Simulation summary

Q: What does HSE06 give for zinc-blende cadmium(II) selenide (P = 2 GPa)?
A: The theoretical smallest direct gap is 1.320 eV.
In experiments on CdSe (sphalerite, F-43m) at ambient pressure, the band gap is 1.7 eV (300 K, direct).

Task: estimate the LDA result for tetragonal Zr2CN (P4/mmm).
Answer: density of states within about 0.2 eV of the Fermi level 0.250 states/eV per atom and mean Fermi velocity 8.009 10⁵ m/s